DFT results

At the r²SCAN+rVV10 level, (C3H9S)2(B12H12) (R-3) shows a highest vibration at Γ, without the longitudinal shift of 3154 cm⁻¹, a strongest Raman line between 700 and 1400 cm⁻¹ of 761 cm⁻¹, a scattering efficiency of the strongest Raman line between 700 and 1400 cm⁻¹ of 71.6 10⁻⁹ per cm and steradian, a scattering efficiency of all the Raman lines between 700 and 1400 cm⁻¹, longitudinal ones aside of 118.0 10⁻⁹ per cm and steradian and a share of the strongest Raman line between 700 and 1400 cm⁻¹ in the spectrum's area of 10 %. According to r²SCAN+rVV10, MoO2(SeO3) (P21/m) has a net magnetic moment of 0.00 μB/atom. According to r²SCAN, LiPt3Cd2H (P4/mmm) has a density of 13.90 g/cm³, a cohesive energy of 3.71 eV/atom and a states at Fermi level of 0.257 per eV per atom. At the r²SCAN level, tetragonal Pt$_{2}$CuIn (I4/mmm) shows a volume of 15.4 Å³/atom. At the r²SCAN level, tetragonal PbZnO$_{2}$ (P4mm) shows a net magnetic moment of 0.00 μB/atom. At the r²SCAN+rVV10 level, orthorhombic TlTaS$_{3}$ (Pnma) shows a net magnetic moment of 0.00 μB/atom. According to r²SCAN+rVV10, rhombohedral Li$_{3}$GeS$_{3}$ (R$\bar{3}$) has a theoretical band gap of 1.85 eV. According to r²SCAN, hexagonal Sr$_{2}$Mg$_{2}$CuP$_{3}$ (P6$_{3}$/mmc) has a mean electron effective mass of 0.51 m_e. According to r²SCAN, CsMo2SbO8 (Pccm) has a net magnetic moment of 0.00 μB/atom. According to r²SCAN, rhombohedral Sr$_{2}$H$_{2}$(BH$_{4}$)I (R3m) has a formation energy of -0.71 eV/atom. According to r²SCAN, rhombohedral Ca$_{2}$GaSiC$_{6}$ (R3m) has a formation energy of -0.24 eV/atom. According to Boltzmann equation in r²SCAN, triclinic LiSrAl$_{3}$N$_{4}$ (P$\bar{1}$) has a share of the lattice thermal conductivity that is tunnelling between modes at 300 K by the Boltzmann equation in r2SCAN of 9 %, a mean lattice thermal conductivity at 300 K by the Boltzmann equation in r2SCAN of 6.72 W/(m K), a ratio of the lattice thermal conductivity in r2SCAN at 300 K in the best direction to that in the worst of 1.4, a lattice thermal conductivity in r2SCAN at 300 K in the worst direction of 5.84 W/(m K) and a mean width of the phonons, as a share of their frequency, in r2SCAN at 300 K of 0.9 %. At the r²SCAN level, Ca2PdTiO6 (P21/m) shows a density of 4.88 g/cm³, an energy above competing phases of 17 meV/atom and a cohesive energy of 5.55 eV/atom. At the HSE level, rhombohedral LuBi$_{2}$ScO$_{6}$ (R3) shows a theoretical band gap of 4.23 eV. At the r²SCAN, of the electrons alone level, LiAlBr4 (Cmcm) shows a refractive index of 1.732 and a birefringence of 0.027. According to r²SCAN, cubic Ra$_{2}$YNbO$_{6}$ (Fm$\bar{3}$m) (temperature: 300) has a lattice thermal conductivity in its best direction at 300 K by the Boltzmann equation in r2SCAN of 4.88 W/(m K), a mean lattice thermal conductivity with one isotope of each element at 300 K by the Boltzmann equation in r2SCAN of 4.88 W/(m K), a share of the heat-carrying phonons' scattering that is by four-phonon collisions at 300 K by the Boltzmann equation in r2SCAN of 11 % and a free path beyond which half of the heat is carried at 300 K by the Boltzmann equation in r2SCAN of 26.2 nm. At the r²SCAN+rVV10 level, tetragonal CsInSiS$_{4}$ (P4/nbm) shows a density of 2.93 g/cm³, an energy above competing phases of 32 meV/atom and a cohesive energy of 3.96 eV/atom. At the rev-vdW-DF2 level, molybdomenite (PbSeO$_{3}$) shows a theoretical band gap of 2.89 eV. In the lab, it shows a band gap of 3.17 eV. According to r²SCAN+rVV10, monoclinic Lu$_{3}$C$_{4}$I$_{2}$ (C2/m) has a volume of 19.4 Å³/atom. At the r²SCAN level, RbCaTaO4 (R-3) shows a static dielectric constant of 6.3. According to r²SCAN, averaged at 300 K, monoclinic Zn$_{3}$(BO$_{3}$)$_{2}$ (C2/c) has a mean hole mass of 2.57 mₑ. At the r²SCAN+rVV10 level, orthorhombic NaLi$_{3}$I$_{4}$ (Pmn2$_{1}$) shows a largest coupling of a longitudinal thickness vibration of 7.2 %, a largest longitudinal piezoelectric strain coefficient of 30.7 pC/N, a largest longitudinal piezoelectric stress coefficient of 0.26 C/m², a largest transverse coefficient e31,f of a clamped film of 0.29 C/m², a largest longitudinal piezoelectric voltage coefficient of 569.0 mV m/N and a largest harvesting figure e31,f²/ε of 1.9 GPa. At the r²SCAN level, monoclinic AcTaO$_{4}$ (C2/c) shows a density of 8.65 g/cm³, an energy above competing phases of 26 meV/atom and a cohesive energy of 7.31 eV/atom. At the r²SCAN level, cubic Ti$_{3}$Os (Fm$\bar{3}$m) shows a density of 8.82 g/cm³, a cohesive energy of 5.97 eV/atom and a states at Fermi level of 0.53 per eV per atom. According to r²SCAN+rVV10, from the optical spectrum, tetragonal Ta$_{4}$WTe$_{2}$ (I4/mmm) has a plasma energy of the free electrons of 2.91 eV. At the r²SCAN level, ZnGeP2 (Pna21) shows a net magnetic moment of 0.00 μB/atom. At the linear response in PBEsol level, cubic Li$_{2}$CuSi (F$\bar{4}$3m) shows an electron-phonon coupling λ of 0.30. At the DD-r²SCANH with spin-orbit coupling level, tetragonal La$_{2}$MgO$_{4}$ (P4$_{2}$/ncm) shows an excess of the least direct gap over the band gap by DD-r2SCANH of 0.00 eV. At the r²SCAN level, Ba3Al2As4 (Pnma) shows a formation energy of -1.18 eV/atom. At the r²SCAN+rVV10 level, hexagonal Y$_{2}$Zn$_{6}$Ge$_{3}$ (P$\bar{6}$2m) shows a formation energy of -0.45 eV/atom. According to r²SCAN, monoclinic Mg$_{2}$SbN$_{3}$ (C2/c) has a net magnetic moment of 0.00 μB/atom. According to r²SCAN+U, rhombohedral Bi$_{2}$CoAlO$_{6}$ (R3) has a shear modulus of 83 GPa and a Young's modulus of 210 GPa.